Calculated properties

diamond cubic elemental silicon (space group Fd-3m), vacancy–N complex (V_Si–N_Si), total magnetic moment 1 μB for q = 0 and 0 μB for q = -1 / HSE06 (remark: the spin is unsure; such values missed their lab check) / Franck–Condon energy E_FC in final charge state 0, from the ground-state geometry of initial charge state -1: 0.28 eV / Huang–Rhys factor in charge state 0, starting from the geometry of charge state -1: 17 / accepting-mode phonon energy ħΩ for charge state 0, along the 0/-1 configuration coordinate: 16 meV / Franck–Condon energy E_FC in final charge state -1, from the ground-state geometry of initial charge state 0: 0.26 eV / Huang–Rhys factor in charge state -1, starting from the geometry of charge state 0: 16 / accepting-mode phonon energy ħΩ for charge state -1, along the 0/-1 configuration coordinate: 16 meV
CF3COOH adsorbed on α-quartz SiO2(0001) with 9.7 geminal silanols per nm², coverage 0.70 per nm², intact / rev-vdW-DF2//r2SCAN+rVV10 (remark: the same calculation in r2SCAN+rVV10 missed its lab check) / ΔE_ads (negative means binding): -0.53 eV
reaction [Ru(H2O)6]³⁺ + C2H4NO2⁻ ⇌ [Ru(C2H4NO2)(H2O)4]²⁺ + 2 H2O in aqueous solution, ligand, in any protonation state: glycinate / PBE0-D3(BJ)/SMD//B3LYP-D4 with 12 explicit outer waters (remark: the same calculation in ωB97M-V/SMD missed its lab check; the method's mean absolute error on like measurements is 2.2 log units) / common logarithm of the equilibrium binding constant at 25 °C: 14.0
hexagonal gallium(III) nitride, vacancy–Sc complex (V_Ga–Sc_Ga), total magnetic moment 2 μB for q = +1 and 3 μB for q = 0 / r2SCAN + one-dimensional multiphonon theory with HSE06 coupling (remark: may be a broken-symmetry spin state; the spin is unsure; the pair isn't bound at some charges; one charge would lose its carrier to a band; other routes probably dominate; such values missed their lab check badly, and real capture can be far faster) / direct MPE hole capture cross section at 300 K (initial charge 0): 1.1e-19 cm²
a single Ni adatom on bare AlN(10-10) / transition-state theory on r2SCAN+rVV10 (remark: this method missed its lab check on barriers; assumes that the spin changes freely along the path; functionals disagree on its spin) / jump rate per path in the next-easiest direction after the easiest at 25 °C: 1.2e-12 s⁻¹ / jump rate per path in the next-easiest direction after the easiest at 100 °C: 1.2e-07 s⁻¹ / jump rate per path in the next-easiest direction after the easiest at 250 °C: 0.062 s⁻¹ / jump rate per path in the next-easiest direction after the easiest at 400 °C: 90 s⁻¹
the gas-phase dissociation Mg(SiH3)2 → Mg(SiH3) + SiH3 / ωB97M-V//ωB97X-D3(BJ) (remark: not checked against measurements) / energy required to break the bond at T = 0 K: 2.56 eV
gaseous Si(NMe2)(OMe)⁺, doublet, cation of: (dimethylamido)(methoxo)silicon / ωB97X-D3(BJ) / interatomic distance d(Si-N): 1.644 Å / interatomic distance d(Si-O): 1.575 Å / bond angle ∠(N–Si–O): 119 degrees
rutile TiO2 supercell (8 formula units) containing 1 oxygen vacancy and 2 Sc substituting for Ti, lowest arrangement found, (110) film clamped to the lattice of IrO2, space group Imm2 / LDA (remark: not checked against measurements; for one orientation of the dopants) / ΔE_strain relative to the unstrained structure: 62.9 meV per formula unit / mean of the two in-plane principal stresses (tension taken as positive): -0.8 GPa / in-plane strain imposed via the basal lattice parameter (positive = tensile): -3.40 % / in-plane strain ε_c imposed through lattice constant c (tensile > 0): 3.85 %
aqueous half-reaction [MoO2F3(OH)]²⁻ + e⁻ ⇌ [MoO2F3(OH)]³⁻ / PBE0-D3(BJ)/SMD//B3LYP-D4 with 12 explicit outer waters (remark: the method's mean absolute error on like measurements is 0.19 V) / E°_red (vs. SHE): -0.53 V
amorphous InGaZnO4 of low density (4.75 g/cm³), H atom (neighbours In at 1.72 Å (which has 4 O); nearest O at 2.83 and 2.94 Å) at interstitial H (charge -1; as H on metal; nearest metals In at 1.7 Å, Zn at 3.2 Å, Ga at 3.4 Å, Ga at 3.7 Å and Zn at 3.8 Å) / LAK on r2SCAN geometries (remark: such values missed their lab check, which had only other elements; a learned potential made the glass; usually not the lowest form at this charge) / C_Q(²H): 0.063 MHz / quadrupolar asymmetry parameter η_Q: 0.06
extra Ru atom in OSG (SiCOH) with a methyl group on every Si, charge state +2, E_F at midgap, averaged over the lowest-energy site of each cell / DD-PBE0 on r2SCAN geometries (remark: not checked against measurements; the glass is a bond-switching model) / E_sol vs. isolated Ru atom: 0.65 eV
pristine Ru(0001), reaction HfCp2Cl2 → C10H9Cl2Hf* + H* (by C-H scission; HfCp2Cl2 = dichlorobis(cyclopentadienyl)hafnium) at a full inhibitor layer of acetylacetone (enol) (bound by Hacac → C5H7O2* + ½ H2; 2.5 per nm²), less one molecule per cell,, slab cell with a surface area of 1.57 nm² / optB88-vdW//r2SCAN+rVV10 (remark: not checked against measurements) / transition-state level, with the zero of energy at the separated reactants: -0.12 eV / activation energy E_a referenced to the adsorbed state: 1.01 eV / E_TS(inhibited) − E_TS(uninhibited), each at its best site: 1.25 eV / final-state energy with products adsorbed, relative to reactants at infinite separation: -0.42 eV
vacuum-separated Hf0.5Zr0.5O2 (011) slab containing 4 cation planes and constructed from the non-centrosymmetric orthorhombic structure (space group Pca2_1), c-axis polarization, alternating hafnium and zirconium planes, uptake of 3 H2O per face, negative face gaining 1 H⁺ from the positive face, both per 37 Å² cell / r2SCAN+rVV10 (remark: not checked against measurements) / interplanar spacing of cation planes 1 and 2, indexed from the surface the polarization points toward: 1.558 Å / interplanar spacing of cation planes 2 and 3, indexed from the surface the polarization points toward: 1.903 Å / interplanar spacing of cation planes 3 and 4, indexed from the surface the polarization points toward: 1.697 Å
adlayer of RhCp on Rh(211), lateral cell area: 1.07 nm² / rev-vdW-DF2 / work function at an adsorbate density of 3.7 nm⁻²: 3.72 eV / Bader net charge per adsorbed species (mean) at 3.7/nm²: -0.03 e
N dangling bond (back-bonded to two Si) near the SiO2/Si3N4 interface, 4.9 Å into the amorphous Si3N4 from interface 1, total charge 0, reaction: N-H → bare N + H on a nearby anion / RPBE + transition-state theory with a kT/h prefactor (remark: one path at one site in one model; not checked against measurements) / base-10 logarithm of the zero-point-corrected forward rate in s⁻¹ at 125 °C: -10.1 / base-10 logarithm of the zero-point-corrected forward rate in s⁻¹ at 400 °C: -0.5 / log10 of the backward rate constant in s⁻¹, including ZPE correction, at 125 °C: 10.7 / log10 of the backward rate constant in s⁻¹, including ZPE correction, at 400 °C: 11.8
gaseous Sc(SiMe3)Cl2, name: dichloro(trimethylsilyl)scandium / B2GP-PLYP-D3(BJ)//ωB97X-D3(BJ) (remark: not checked against measurements) / ionization energy without geometry relaxation: 8.11 eV / AIE (cation rearranges): 7.18 eV / electron affinity (vertical): 1.29 eV / EA_ad: 1.61 eV / anion VDE: 1.87 eV
complexation of aqueous [MoO2(OH)2(H2O)] by C6H6O3 to form [MoO2(C6H5O3)(OH)(H2O)] with loss of H2O, ligand, in any protonation state: maltolate / ωB97M-V/C-PCM//B3LYP-D4 with no outer waters (remark: not checked against measurements, and ωB97M-V/SMD's mean absolute error on binding constants is 8.1 log units) / base-10 logarithm of the equilibrium constant at 25 °C: 6.8
MgO (space group Fm-3m), F migration by the vacancy mechanism, path: the lowest for long-range travel, on O's site, paired with a vacancy of O, charge +1 / PBEsol (remark: a rival form or path lies close; not checked against measurements) / lowest eigenvalue of the saddle-point elastic dipole tensor relative to the orientation-averaged ground state (positive for lattice expansion): 6.1 eV / intermediate principal component of the activation elastic dipole, saddle point minus orientation-averaged ground state (positive if it expands the crystal): 8.9 eV / largest eigenvalue of ΔP_ij = P_ij(saddle) − ⟨P_ij(ground state)⟩ averaged over orientations (positive for lattice expansion): 16.1 eV
ZrIrSn intermetallic (space group P-62c), r2SCAN-optimized geometry / PBEsol + Boltzmann transport with a constant mean free path (remark: the same calculation in r2SCAN missed its lab check; so anisotropic that a polycrystal's value can lie far from the mean) / single-band carrier concentration at 295 K from the absolute value of the mean R_H: 0.571 ×10²² cm⁻³ / Hall mobility μ_H at 295 K per nanometer of mean free path: 3.00 cm²/(V s)
In-Ga-Zn oxide (amorphous, 2:1:1 metal atomic ratio), O atom (bonded to 1 In and 2 Ga; 2.82 Å from the defect) at an O vacancy holding two H (charge 0; as two H on metals; the missing O was bonded to 3 In and 1 Zn; nearest metals In at 2.0 Å, In at 2.2 Å, In at 2.3 Å, Zn at 3.1 Å and Ga at 3.6 Å) / r2SCAN (remark: such values missed their lab check; a learned potential made the glass) / ¹⁷O quadrupole coupling constant (C_Q): 4.75 MHz / quadrupolar asymmetry parameter η_Q: 0.46
bixbyite indium sesquioxide, P substitutional on In (P_In), 24d site, 6-fold O coordination, mean distance 2.19 Å / HSE06 (remark: a further charge may be stable) / highest stable defect charge state: 2 e / lowest stable defect charge state: 0.00 e
interstitial O in amorphous In-Ga-Zn oxide (In:Ga:Zn = 5:1:6), charge -2, as an oxide ion, with O bonded to Zn at 2.06 Å, In at 2.09 Å, In at 2.09 Å, In at 2.17 Å / r2SCAN (remark: a learned potential made the glass) / highest harmonic LVM wavenumber of the defect in a rigid host: 587 cm⁻¹ / net charge on that O (Bader partitioning): -1.29 e
amidinate ligand loss (Al(Me-amd)Cl* → AlCl* + Me-amd*) on the Al/Ni termination of NiAl(110), Me-amd: N,N'-dimethylacetamidinate / harmonic transition-state theory on optB88-vdW//rev-vdW-DF2 (remark: the same calculation in rev-vdW-DF2 missed its lab check on barriers; no saddle was found on the path) / log10(k_f/s⁻¹) at 200 °C: 6.1 / log10(k_f/s⁻¹) at 300 °C: 7.3 / log10(k_f/s⁻¹) at 400 °C: 8.0 / base-10 logarithm of the per-site reverse rate constant in s⁻¹ at 300 °C and unit coverages: 12.2
Si52N56H16 supercell representing Si-rich amorphous SiN:H with 13 at% H, reaction Si-N + NH3 → Si-NH2 + H-N of one molecule with one Si-N bond, bond selected as typical, Si–N distance 1.75 Å, first shell of 4 N for the attacked Si and 3 Si for the leaving N, Si–N–Si angles involving the bond 118°, 127° / r2SCAN+rVV10 (remark: the glass is a bond-switching model) / calculated zone-centre energy gap of the cell prior to the molecule's arrival: 2.65 eV / calculated reactant-state energy gap of the cell at the Gamma point (molecule alongside): 2.66 eV
gas-phase reaction Ta(OtBu)5 → Ta(OH)(OtBu)4 + Me2C=CH2 / transition-state theory on PBE0-D3(BJ)//ωB97M-V (remark: not checked against measurements) / log10(k∞/s⁻¹) at 200 °C: -9.0 / log10(k∞/s⁻¹) at 300 °C: -5.0 / log10(k∞/s⁻¹) at 400 °C: -2.2
beta-Si3N4 (space group P63/m), Y on Si's site, charge -2, spin 1/2, about Cs symmetry, nucleus: Si with 4 N at 1.72 to 1.73 Å, 7.39 Å from the atom with the most spin / HSE06 (remark: this charge is never the stable one; the isotropic part lacks core polarization) / ²⁹Si A-tensor principal component of least magnitude: -9.58 MHz / ²⁹Si hyperfine parameter A_2 (principal values ordered by magnitude): -9.67 MHz / ²⁹Si A-tensor eigenvalue of greatest magnitude: -11.3 MHz
gas-phase reaction HfCp2Cl2 + C6H5OH → Hf(OC6H5)CpCl2 + CpH, second reactant: a molecular model of a phenolic hydroxyl; surface modeled: an oxidised carbon mask, or a resist / transition-state theory with Eckart tunneling on PW6B95-D3(BJ)//ωB97X-D3(BJ) (remark: not checked against measurements; part of the path wasn't followed, so the barrier may be higher) / log10 rate constant (cm3 molecule-1 s-1, 100 °C, high-P limit): -26.3 / log10 rate constant (cm3 molecule-1 s-1, 200 °C, high-P limit): -24.2 / log10 rate constant (cm3 molecule-1 s-1, 300 °C, high-P limit): -22.8 / log10 rate constant (cm3 molecule-1 s-1, 400 °C, high-P limit): -21.8
bulk MgCl2 (space group R-3m), etch reaction MgCl2(s) + CH3CN(g) → MgCl2(CH3CN)(g) / HSE06-D3(BJ)//r2SCAN+rVV10 (remark: only r2SCAN+rVV10 has a lab check's verdict) / net reaction energy per atom removed: 1.68 eV
In-Ga-Zn oxide (amorphous, 3:1:1 metal atomic ratio), O atom (neighbours In at 2.09 Å (which has 4 O), In at 2.21 Å (6 O), In at 2.26 Å (6 O), In at 2.27 Å (4 O); 2.47 Å from the defect) at an O vacancy (charge +1; the missing O was bonded to 2 In and 2 Zn; nearest metals Zn at 1.7 Å, In at 2.1 Å, Zn at 2.3 Å, In at 2.4 Å and In at 3.8 Å) / r2SCAN (remark: a learned potential made the glass; it may ionize in a larger cell; this form is never the stable one in HSE06) / s-like net spin within the atom's PAW radius: 0.009 electrons / p-orbital spin population in the atom's PAW sphere: 0.063 electrons
wurtzite GaN with 8.33% Mg and 8.33% Zr on the cation sublattice, (0001) growth plane, -2% biaxial strain, disorder represented by a single quasi-random Ga40Mg4Zr4N48 supercell / r2SCAN+rVV10 / mass density ρ: 5.938 g cm⁻³ / effective polar phonon frequency normal to the c axis: 564 cm⁻¹ / effective polar phonon frequency parallel to c: 508 cm⁻¹
polar o-Hf0.5Zr0.5O2 with 18.8% of the cations replaced by In and 4.69% of the O sites left vacant as compensation, zero pressure, one Hf13Zr13In6O61 SQS / r2SCAN+rVV10 (remark: not checked against measurements; the polar phase is strongly distorted; a more distorted form of the stress-free polar phase is lower) / arithmetic mean of the Voigt and Reuss bulk moduli: 207 GPa / modulus of rigidity (Hill average): 87 GPa
NHNH adsorbed on the N-terminated (10-11) surface of ε-TaN / rev-vdW-DF2 / minimum adsorbate–surface N–Ta distance: 2.13 Å / intramolecular N–H bond length of the adsorbed species: 1.02 Å / N–N bond distance in the adsorbate: 1.45 Å